DFT results

ωB97M-V//ωB97X-D3(BJ) run on gaseous AlF2Br, name: bromodifluoroaluminium finished: change in the cation's energy on relaxing from the neutral's geometry = -0.50 eV, change in the anion's energy on relaxing from the neutral's geometry = -0.88 eV
ωB97M-V//ωB97X-D3(BJ) run on gaseous InMe3(PH3), name: trimethyl(phosphine)indium finished: change in the cation's energy on relaxing from the neutral's geometry = -1.03 eV
ωB97M-V//ωB97X-D3(BJ) run on gaseous H2, name: hydrogen finished: change in the cation's energy on relaxing from the neutral's geometry = -1.05 eV
ωB97M-V//ωB97X-D3(BJ) run on gaseous GeCl(NMe2)2, name: chlorobis(dimethylamido)germanium (remark: spin-contaminated) finished: change in the cation's energy on relaxing from the neutral's geometry = -1.33 eV
ωB97M-V//ωB97X-D3(BJ) run on gaseous LuBr3, name: lutetium tribromide finished: change in the cation's energy on relaxing from the neutral's geometry = -0.71 eV, change in the anion's energy on relaxing from the neutral's geometry = -0.11 eV
ωB97M-V//ωB97X-D3(BJ) run on gaseous Ti(NCO)(OMe)3, name: (isocyanato)trimethoxotitanium finished: change in the cation's energy on relaxing from the neutral's geometry = -0.58 eV, change in the anion's energy on relaxing from the neutral's geometry = -1.03 eV
ωB97M-V//ωB97X-D3(BJ) run on gaseous Si(GeH3)F3, name: trifluoro(germyl)silane finished: change in the cation's energy on relaxing from the neutral's geometry = -1.14 eV
ωB97M-V//ωB97X-D3(BJ) run on gaseous Ga(tBu), name: (tert-butyl)gallium finished: change in the cation's energy on relaxing from the neutral's geometry = -0.36 eV
ωB97M-V//ωB97X-D3(BJ) run on gaseous GaBr3(py), name: tribromo(pyridine)gallium finished: change in the cation's energy on relaxing from the neutral's geometry = -0.83 eV, change in the anion's energy on relaxing from the neutral's geometry = -0.39 eV
ωB97M-V//ωB97X-D3(BJ) run on gaseous Si(SiH3)Cl, name: chloro(silyl)silicon finished: change in the cation's energy on relaxing from the neutral's geometry = -0.41 eV, change in the anion's energy on relaxing from the neutral's geometry = -0.21 eV
ωB97M-V//ωB97X-D3(BJ) run on gaseous CHClBr2, name: dibromochloromethane finished: change in the cation's energy on relaxing from the neutral's geometry (the cation is rearranged) = -0.43 eV
ωB97M-V//ωB97X-D3(BJ) run on gaseous CuCl(OH), name: chloro(hydroxo)copper (remark: a ground state's spin is unsure) finished: change in the cation's energy on relaxing from the neutral's geometry = -0.03 eV